DFT results

CdBe4S3Se2(11-20) [R3m, rhombohedral], 7.2 Å thick layer by PBEsol -> surface energy 0.41 J m⁻²
CaCuAlSb2 (calcium copper aluminum antimonide) [P3m1, trigonal], (11-20) surface, 8.8 Å thick layer by PBEsol -> surface energy 0.55 J m⁻²
Ti2NCl(10-10) [P-3m1, trigonal], 7.9 Å thick layer by PBEsol -> surface energy 0.89 J m⁻²
zinc-blende AlP(110), 9.7 Å thick layer by r2SCAN (remark: doubtful: it includes the strain energy of another functional's geometry) -> surface energy 1.04 J m⁻²
intermetallic CoSn2(101) [I4/mcm, tetragonal], 6.2 Å thick layer by PBE -> surface energy 0.73 J m⁻²
Cr3B4 (chromium boride) [Immm, orthorhombic], (100) surface, 5.8 Å thick layer by r2SCAN (remark: doubtful: it includes the strain energy of another functional's geometry) -> surface energy 3.72 J m⁻²
NiHgAl4 [R-3m], (11-20) surface, 8.3 Å film by MACE-MPA-0 (machine-learned potential) -> surface energy 1.00 J m⁻²
AlH3 [R-3c], (11-20) surface, 11.0 Å film by PBEsol -> surface energy 0.71 J m⁻²
SnSiO4(100) [Pmn2_1, orthorhombic], 7.4 Å thick layer by CHGNet 0.3.0 (machine-learned potential) -> surface energy 0.96 J m⁻²
bcc In(111), 9.9 Å thick layer by PBEsol (remark: doubtful: it includes the strain energy of another functional's geometry) -> surface energy 0.39 J m⁻² [measured: In (I4/mmm): mean surface energy 0.63 J/m² (generally measured just below melting point)]
Hg2As3I(001) [C2/c, monoclinic], 4.2 Å thick layer by PBEsol (remark: doubtful: it includes the strain energy of another functional's geometry) -> surface energy 0.25 J m⁻²
V2O5 (vanadium oxide) [Pmmn, orthorhombic], (010) surface, 11.6 Å thick layer by LDA -> surface energy 0.87 J m⁻²